* monoclinic In3Na5O4 [P2]: PBE volume per atom 20 Å^3/atom
* tetragonal PbTi2SnO6 [P4/mmm], pressure: 4.5 GPa: PBEsol volume per atom 12 Å^3/atom